Computed values

One bromine atom captured by a single vacancy in Ru (P63/mmc, #194) (Br coordinated by 12 Ru) was studied in r2SCAN+rVV10 on rescaled r2SCAN geometries (remark: not checked against measurements; the small cell strains the interstitial, raising its energy), where its binding energy Eb between the vacancy and the Br interstitial (zero-point vibrations omitted, positive if binding is favourable) equals 8.54 eV and its Br–vacancy binding energy (relative to interstitial Br, positive for attraction, with r2SCAN ZPE correction) equals 8.58 eV. One bromine atom captured by a single vacancy in Mo (Im-3m, #229) (Br coordinated by 14 Mo) was studied in RPBE on rescaled r2SCAN geometries (remark: not checked against measurements; the small cell strains the interstitial, raising its energy), where its binding energy Eb between the vacancy and the Br interstitial (zero-point vibrations omitted, positive if binding is favourable) equals 7.76 eV and its Br–vacancy binding energy (relative to interstitial Br, positive for attraction, with r2SCAN ZPE correction) equals 7.79 eV.